Calculated properties

[DFT (LDA)] monoclinic P21/c HfO₂ co-doped with Y (3.12%) and Ta (3.12%) on the cation sublattice, stress-free, one quasi-random Hf30YTaO64 cell (remark: not checked against measurements): shortest edge of the pseudocubic cell = 5.054 Å, middle edge of the pseudocubic cell = 5.147 Å, longest edge of the pseudocubic cell = 5.216 Å
[DFT (r2SCAN)] tetragonal P42/nmc ZrO₂ with Ti substituting 12.5% of the cations, stress-free, one quasi-random Zr28Ti4O64 cell (remark: not checked against measurements): shortest edge of the pseudocubic cell = 5.060 Å, middle edge of the pseudocubic cell = 5.077 Å, longest edge of the pseudocubic cell = 5.264 Å
[r2SCAN+rVV10] nonpolar orthorhombic Pbcn HfO₂ co-doped with 12.5 cat.% Al and 6.25 cat.% Ge and charge-compensated by vacancies on 3.12% of the oxygen sites, stress-free, one quasi-random Hf26Al4Ge2O62 cell (remark: not checked against measurements): shortest edge of the pseudocubic cell = 4.852 Å, middle edge of the pseudocubic cell = 5.123 Å, longest edge of the pseudocubic cell = 5.593 Å
[hybrid DFT (HSE06)] tetragonal (P42/nmc) HfO2 with Si on 6.25% of the cation sites, with the dopants filling adjacent cation planes in turn, normal to the polar phase's b axis, stress-free, Hf30Si2O64 cell (remark: not checked against measurements; the tetragonal cell is distorted, and is tetragonal only on average): shortest edge of the pseudocubic cell = 5.040 Å, middle edge of the pseudocubic cell = 5.079 Å, longest edge of the pseudocubic cell = 5.220 Å
[hybrid DFT (HSE06)] tetragonal (P42/nmc) ZrO2 with Pb on 6.25% of the cation sites and compensating vacancies on 3.12% of the O sites, stress-free, one quasi-random Zr30Pb2O62 cell (remark: not checked against measurements; the tetragonal cell is distorted, and is tetragonal only on average): shortest edge of the pseudocubic cell = 5.109 Å, middle edge of the pseudocubic cell = 5.158 Å, longest edge of the pseudocubic cell = 5.158 Å
[DFT (r2SCAN)] tetragonal (P42/nmc) Hf0.5Zr0.5O2 with Gd on 6.25% of the cation sites, Si on 3.12% of the cation sites and compensating vacancies on 1.56% of the O sites, stress-free, one quasi-random Zr15Hf14Gd2SiO63 cell (remark: not checked against measurements; the tetragonal cell has distorted in this method): shortest edge of the pseudocubic cell = 5.104 Å, middle edge of the pseudocubic cell = 5.106 Å, longest edge of the pseudocubic cell = 5.210 Å
[DFT (LDA)] P21/c monoclinic phase of Hf₀.₅Zr₀.₅O₂ with Sr dopants at 3.12% of cation sites and charge-neutralizing O vacancies at 1.56% of sites, clamped to the polar phase's (111) plane at +3% biaxial strain, in its own lowest orientation, one quasi-random Zr16Hf15SrO63 cell (remark: not checked against measurements): shortest edge of the pseudocubic cell = 4.941 Å, middle edge of the pseudocubic cell = 5.104 Å, longest edge of the pseudocubic cell = 5.310 Å
[DFT (LDA)] antipolar Pbca phase of HfO₂ with 6.25% Ce substitution on the cation sublattice, stress-free, one quasi-random Hf30Ce2O64 cell: shortest edge of the pseudocubic cell = 4.980 Å, middle edge of the pseudocubic cell = 5.029 Å, longest edge of the pseudocubic cell = 5.194 Å
[DFT (r2SCAN)] Pca2₁ Hf₀.₅Zr₀.₅O₂ with 6.25% Sc on cation sites, compensated by vacancies on 1.56% of O sites, clamped to the polar phase's (111) plane at -3% biaxial strain, in its own lowest orientation, one quasi-random Hf15Zr15Sc2O63 cell (remark: not checked against measurements): shortest edge of the pseudocubic cell = 5.009 Å, middle edge of the pseudocubic cell = 5.044 Å, longest edge of the pseudocubic cell = 5.184 Å
[DFT (PBEsol)] Pbcn HfO₂ with 12.5% V on the cation sublattice and 3.12% of the cation sites left vacant for charge compensation, stress-free, one quasi-random Hf27V4O64 cell (remark: not checked against measurements): shortest edge of the pseudocubic cell = 4.850 Å, middle edge of the pseudocubic cell = 5.158 Å, longest edge of the pseudocubic cell = 5.676 Å
[DFT (LDA)] Al-doped antipolar orthorhombic Pbca ZrO₂ with 6.25% Al on the cation sites and 1.56% charge-compensating O vacancies on the O sites, clamped to the polar phase's (111) plane at -3% biaxial strain, in its own lowest orientation, one quasi-random Zr30Al2O63 cell (remark: not checked against measurements): shortest edge of the pseudocubic cell = 4.944 Å, middle edge of the pseudocubic cell = 4.988 Å, longest edge of the pseudocubic cell = 5.121 Å
[DFT (r2SCAN)] In-doped antipolar orthorhombic Pbca HfO₂ with 12.5% In on the cation sites and 3.12% charge-compensating O vacancies on the O sites, stress-free, one quasi-random Hf28In4O62 cell (remark: not checked against measurements): shortest edge of the pseudocubic cell = 5.047 Å, middle edge of the pseudocubic cell = 5.063 Å, longest edge of the pseudocubic cell = 5.240 Å
[DFT (PBEsol)] P21/c monoclinic phase of ZrO₂ with La dopants at 6.25% of cation sites and charge-neutralizing O vacancies at 1.56% of sites, clamped to the polar phase's (111) plane at +2% biaxial strain, in its own lowest orientation, one quasi-random Zr30La2O63 cell (remark: not checked against measurements): shortest edge of the pseudocubic cell = 4.999 Å, middle edge of the pseudocubic cell = 5.155 Å, longest edge of the pseudocubic cell = 5.354 Å
[DFT (r2SCAN)] P21/c monoclinic phase of HfO₂ with Mn dopants at 6.25% of cation sites and charge-neutralizing O vacancies at 3.12% of sites, stress-free, one quasi-random Hf30Mn2O62 cell (remark: not checked against measurements): shortest edge of the pseudocubic cell = 5.123 Å, middle edge of the pseudocubic cell = 5.158 Å, longest edge of the pseudocubic cell = 5.302 Å
[hybrid DFT (HSE06)] monoclinic (P21/c) HfO2 with Al on 12.5% of the cation sites and compensating vacancies on 3.12% of the O sites, with the dopants filling adjacent cation planes in turn, normal to the polar phase's b axis, stress-free, Hf28Al4O62 cell (remark: not checked against measurements): shortest edge of the pseudocubic cell = 5.104 Å, middle edge of the pseudocubic cell = 5.125 Å, longest edge of the pseudocubic cell = 5.299 Å
[DFT (r2SCAN)] Pca2₁ ZrO₂ with 3.12% Sr on cation sites, compensated by vacancies on 1.56% of O sites, clamped to the polar phase's (111) plane at 0% biaxial strain, in its own lowest orientation, one quasi-random Zr31SrO63 cell (remark: not checked against measurements): shortest edge of the pseudocubic cell = 5.078 Å, middle edge of the pseudocubic cell = 5.120 Å, longest edge of the pseudocubic cell = 5.296 Å
[DFT (r2SCAN)] tetragonal (P42/nmc) ZrO2 with Co on 3.12% of the cation sites and compensating vacancies on 1.56% of the O sites, stress-free, one quasi-random Zr31CoO63 cell (remark: not checked against measurements): shortest edge of the pseudocubic cell = 5.092 Å, middle edge of the pseudocubic cell = 5.092 Å, longest edge of the pseudocubic cell = 5.212 Å
[DFT (r2SCAN)] lanthanum-doped tetragonal Hf₀.₅Zr₀.₅O₂ (space group P42/nmc) with La on 6.25% of its cation sites and compensating vacancies on 1.56% of its O sites, clamped to the polar phase's (111) plane at -1% biaxial strain, in its own lowest orientation, one quasi-random Hf15Zr15La2O63 cell (remark: not checked against measurements; the tetragonal cell is distorted, and is tetragonal only on average): shortest edge of the pseudocubic cell = 5.116 Å, middle edge of the pseudocubic cell = 5.128 Å, longest edge of the pseudocubic cell = 5.270 Å
[hybrid DFT (HSE06)] Lu/Nb co-doped tetragonal HfO₂ (P42/nmc) with 12.5% Lu and 12.5% Nb on the cation sites, stress-free, one quasi-random Hf24Lu4Nb4O64 cell (remark: not checked against measurements; the tetragonal cell is distorted, and is tetragonal only on average): shortest edge of the pseudocubic cell = 5.081 Å, middle edge of the pseudocubic cell = 5.098 Å, longest edge of the pseudocubic cell = 5.180 Å
[r2SCAN+rVV10] P21/c monoclinic phase of Hf₀.₅Zr₀.₅O₂ with Y dopants at 6.25% of cation sites and charge-neutralizing O vacancies at 1.56% of sites, clamped to the polar phase's (111) plane at +1% biaxial strain, in its own lowest orientation, one quasi-random Hf15Zr15Y2O63 cell (remark: not checked against measurements; the monoclinic phase is strongly distorted): shortest edge of the pseudocubic cell = 5.109 Å, middle edge of the pseudocubic cell = 5.198 Å, longest edge of the pseudocubic cell = 5.401 Å
[DFT (PBEsol)] yttrium and germanium co-doped monoclinic ZrO₂ (P21/c) on 6.25% and 3.12% of cation sites respectively, with 1.56% of O sites vacant for charge compensation, stress-free, one quasi-random Zr29Y2GeO63 cell (remark: not checked against measurements): shortest edge of the pseudocubic cell = 5.158 Å, middle edge of the pseudocubic cell = 5.213 Å, longest edge of the pseudocubic cell = 5.314 Å
[DFT (LDA)] monoclinic HfO₂, space group P21/c, with Ti substituted on 6.25% of the cation sublattice, stress-free, one quasi-random Hf30Ti2O64 cell (remark: not checked against measurements): shortest edge of the pseudocubic cell = 5.031 Å, middle edge of the pseudocubic cell = 5.124 Å, longest edge of the pseudocubic cell = 5.204 Å
[DFT (r2SCAN)] ZrO₂ in the antipolar Pbca phase with Ge substituting on 6.25% of cation sites and uncompensated V_O on 3.12% of O sites, stress-free, one quasi-random Zr30Ge2O62 cell (remark: not checked against measurements): shortest edge of the pseudocubic cell = 5.037 Å, middle edge of the pseudocubic cell = 5.121 Å, longest edge of the pseudocubic cell = 5.284 Å
[DFT (LDA)] antipolar orthorhombic (Pbca) ZrO2 with Sc on 6.25% of the cation sites and Nb on 6.25% of the cation sites, stress-free, one quasi-random Zr28Sc2Nb2O64 cell (remark: not checked against measurements): shortest edge of the pseudocubic cell = 4.969 Å, middle edge of the pseudocubic cell = 5.018 Å, longest edge of the pseudocubic cell = 5.196 Å
[DFT (LDA)] Y-doped antipolar orthorhombic Pbca ZrO₂ with 6.25% Y on the cation sites and 1.56% charge-compensating O vacancies on the O sites, clamped to the polar phase's (111) plane at +2% biaxial strain, in its own lowest orientation, one quasi-random Zr30Y2O63 cell (remark: not checked against measurements): shortest edge of the pseudocubic cell = 5.053 Å, middle edge of the pseudocubic cell = 5.097 Å, longest edge of the pseudocubic cell = 5.251 Å
[r2SCAN+rVV10] antipolar Pbca phase of Hf₀.₅Zr₀.₅O₂ with 37.5% Ti substitution on the cation sublattice, stress-free, one quasi-random Ti12Hf10Zr10O64 cell (remark: not checked against measurements): shortest edge of the pseudocubic cell = 4.885 Å, middle edge of the pseudocubic cell = 4.968 Å, longest edge of the pseudocubic cell = 5.137 Å
[DFT (r2SCAN)] monoclinic (P21/c) Hf0.5Zr0.5O2 with S on 3.12% of the anion sites, stress-free, one quasi-random Hf16Zr16O62S2 cell (remark: not checked against measurements): shortest edge of the pseudocubic cell = 5.149 Å, middle edge of the pseudocubic cell = 5.263 Å, longest edge of the pseudocubic cell = 5.266 Å
[DFT (r2SCAN)] Ta-doped monoclinic HfO₂ (P21/c) with 12.5% of cation sites doped and charge-compensating cation vacancies on 3.12% of cation sites, stress-free, one quasi-random Hf27Ta4O64 cell (remark: not checked against measurements): shortest edge of the pseudocubic cell = 5.098 Å, middle edge of the pseudocubic cell = 5.170 Å, longest edge of the pseudocubic cell = 5.274 Å
[DFT (r2SCAN)] antipolar orthorhombic Pbca HfO₂ with cation fractions of 3.12% lanthanum and 3.12% tantalum, stress-free, one quasi-random Hf30LaTaO64 cell (remark: not checked against measurements): shortest edge of the pseudocubic cell = 5.025 Å, middle edge of the pseudocubic cell = 5.079 Å, longest edge of the pseudocubic cell = 5.240 Å
[DFT (r2SCAN)] polar orthorhombic (Pca21) HfO₂, clamped to the polar phase's (011) plane at +3% biaxial strain, in its own lowest orientation (remark: not checked against measurements): shortest edge of the pseudocubic cell = 5.046 Å, middle edge of the pseudocubic cell = 5.096 Å, longest edge of the pseudocubic cell = 5.404 Å
[r2SCAN+rVV10] monoclinic Hf₀.₅Zr₀.₅O₂, space group P21/c, with Si substituted on 6.25% of the cation sublattice, clamped to the polar phase's (001) plane at -2% biaxial strain, in its own lowest orientation, one quasi-random Hf15Zr15Si2O64 cell (remark: not checked against measurements; the monoclinic phase is strongly distorted): shortest edge of the pseudocubic cell = 4.922 Å, middle edge of the pseudocubic cell = 5.188 Å, longest edge of the pseudocubic cell = 5.404 Å
[DFT (r2SCAN)] non-polar orthorhombic (Pbcn) HfO2 with Zr on 75% of the cation sites, with the dopants filling adjacent cation planes in turn, normal to the polar phase's a axis, stress-free, Zr24Hf8O64 cell: shortest edge of the pseudocubic cell = 4.968 Å, middle edge of the pseudocubic cell = 5.230 Å, longest edge of the pseudocubic cell = 5.729 Å